Ti₂HfC₃ (P3̄m1) / optB88-vdW / DOS within ~0.4 eV of EF: 0.148 states/eV per atom
beta-niobium subnitride / optB88-vdW / DOS within ~0.4 eV of EF: 0.444 states/eV per atom
Mo₂W₄C₃Si₃ (P3m1) / PBEsol / DOS within ~0.4 eV of EF: 0.448 states/eV per atom / Voigt–Reuss–Hill shear modulus: 159.7 GPa / Hill Young's modulus EH: 405.7 GPa / single-crystal elastic constant C11: 463.5 GPa / single-crystal elastic constant C12: 150.9 GPa / single-crystal elastic constant C13: 245.7 GPa
Cu3Au-type Ir₃Hf / AM05 / DOS within ~0.4 eV of EF: 0.747 states/eV per atom
Zn₄AuCuLa₂Ge₂ (Amm2) / BEEF-vdW / DOS within ~0.4 eV of EF: 0.410 states/eV per atom
Nb₆CN₅ (R32) / r²SCAN+rVV10 / DOS within ~0.4 eV of EF: 0.318 states/eV per atom
In₄SbN₃ (P4̄3m) / LDA / DOS within ~0.4 eV of EF: 0.365 states/eV per atom / ΔE_mix vs. F4̄3m InSb and F4̄3m InN: 317.6 meV atom⁻¹
RuFe₂YLa₂Si₆ (C2/m) / LDA / DOS within ~0.4 eV of EF: 0.702 states/eV per atom